{"formula": "HfTi2", "sg": "P6/mmm", "case": "(10-11) surface", "xc": "r2SCAN", "vacuum work function [eV]": 3.93}
{"formula": "trigonal O6 Pr1 Sb1 Ti1", "sg": "P312", "xc": "r2SCAN", "K0 [GPa]": 151}
{"formula": "SrZrTeO6", "sg": "P312", "xc": "r2SCAN", "ρ_calc [g/cm³]": 5.00, "energy above the convex hull of competing phases [meV/atom]": 24, "E_coh [eV per atom]": 5.51}
{"formula": "orthorhombic Ba1 F4 Mg1", "sg": "Cmc2_1", "xc": "r2SCAN+U, scaled to measurement", "Mn²⁺ emission energy (r2SCAN+U) [eV]": 2.06}
{"formula": "Sr3GeO5", "sg": "I4cm", "xc": "HSE06", "calculated band-gap energy [eV]": 4.45}
{"formula": "orthorhombic Co2 La4 Sn5", "sg": "Amm2", "case": "(001) slab", "xc": "r2SCAN", "remark": "on the La side of (001), O next to La, H to La and Sn", "activation barrier Ea for H2O(ads) dissociation calculated with the r2SCAN functional [eV]": 0.49, "r2SCAN transition-state energy for H2O dissociation [eV]": -0.205}
{"formula": "tetragonal ordered CdTe0.5Se0.5", "sg": "P-4m2", "case": "arsenic substitutional on tellurium", "xc": "r2SCAN+rVV10, against HSE06's band edges", "position of the defect's donor level below E_CBM [eV]": 1.34, "acceptor charge transition level referenced to the VBM [eV]": 0.18, "depth of the defect's deepest level from the nearer band edge [eV]": 0.18, "photon energy ħω_max at the maximum of the defect emission band [eV]": 1.05, "defect capture barrier Eb (classical) [eV]": 2.33}
{"formula": "trigonal As1 Br2 Er2", "sg": "P-3m1", "xc": "r2SCAN+D4", "shear modulus of elasticity [GPa]": 17, "Young modulus [GPa]": 43}